Calculated properties

1. Pca21-phase Hf0.5Zr0.5O2 with calcium on 3.12% of its cation sites, 1.56% of its O sites vacant to compensate and a further 1.56% vacant without compensation, no applied stress, one quasirandom Zr16Hf15CaO62 supercell, single-domain homogeneous reversal by way of the T phase (P4_2/nmc): r²SCAN (remark: the same calculation in r2SCAN+rVV10 missed its lab check; real films switch at far lower fields) E_c (intrinsic, max. path slope, forward) 9.0 MV/cm, intrinsic E_c from the steepest slope of the path (backward) 8.5 MV/cm
2. ZrO2:Zn (Pca2₁, 6.25% cation-site substitution, 3.12% of O sites vacant for charge balance), no applied stress, one quasirandom Zr30Zn2O62 supercell, single-domain homogeneous reversal by way of the T phase (P4_2/nmc): r²SCAN (remark: the same calculation in r2SCAN+rVV10 missed its lab check; real films switch at far lower fields) E_c (intrinsic, max. path slope, forward) 5.3 MV/cm, intrinsic E_c from the steepest slope of the path (backward) 7.1 MV/cm
3. polar orthorhombic (Pca21) ZrO2 with Y on 6.25% of the cation sites, Ge on 3.12% of the cation sites and compensating vacancies on 1.56% of the O sites, stress-free, one quasi-random Zr29Y2GeO63 cell, uniform polarization reversal with oxygen crossing the cation planes, through Pbcm: r2SCAN+rVV10 (remark: this method missed its lab check; real films switch at far lower fields) E_c (intrinsic, max. path slope, forward) 17.8 MV/cm, intrinsic E_c from the steepest slope of the path (backward) 15.6 MV/cm
4. Sn-substituted Pca2₁ HfO2, 18.8% of cation sites, no applied stress, one quasirandom Hf26Sn6O64 supercell, single-domain homogeneous reversal by way of the T phase (P4_2/nmc): GGA-PBEsol (remark: the same calculation in r2SCAN+rVV10 missed its lab check; the tetragonal structure is distorted; real films switch at far lower fields) E_c (intrinsic, max. path slope, forward) 17.5 MV/cm, intrinsic E_c from the steepest slope of the path (backward) 15.4 MV/cm
5. ZnO in the B4 (wurtzite) structure, +2% biaxially strained (0001) film, concerted polarization flip through the flat-layered hexagonal structure: LDA (remark: the same calculation in r2SCAN+rVV10 missed its lab check; real films switch at far lower fields) E_c (intrinsic, max. path slope, forward) 20.7 MV/cm, intrinsic E_c from the steepest slope of the path (backward) 20.7 MV/cm
6. wurtzite Al0.67Sc0.33N with Ga on 50% of the cation sites, stress-free, one quasi-random Ga24Sc16Al8N48 cell, uniform polarization reversal through the layered hexagonal structure: r²SCAN (remark: the same calculation in r2SCAN+rVV10 missed its lab check; real films switch at far lower fields) E_c (intrinsic, max. path slope, forward) 19.9 MV/cm, intrinsic E_c from the steepest slope of the path (backward) 19.9 MV/cm
7. wurtzite Al0.67Sc0.33N with B on 16.7% of the cation sites, (0001) film at +1% biaxial strain, one quasi-random Al24Sc16B8N48 cell, uniform polarization reversal through the layered hexagonal structure: GGA-PBEsol (remark: the same calculation in r2SCAN+rVV10 missed its lab check; real films switch at far lower fields) E_c (intrinsic, max. path slope, forward) 24.6 MV/cm, intrinsic E_c from the steepest slope of the path (backward) 19.7 MV/cm
8. HfO2:Ba (Pca2₁, 3.12% cation-site substitution, 1.56% of O sites vacant for charge balance), (001) epitaxial film, biaxial strain of +3%, alloy modelled by one Hf31BaO63 SQS, spatially uniform switching by oxygen transit through the metal planes, via Pbcm: LDA (remark: the same calculation in r2SCAN+rVV10 missed its lab check; real films switch at far lower fields) E_c (intrinsic, max. path slope, forward) 16.6 MV/cm, intrinsic E_c from the steepest slope of the path (backward) 16.4 MV/cm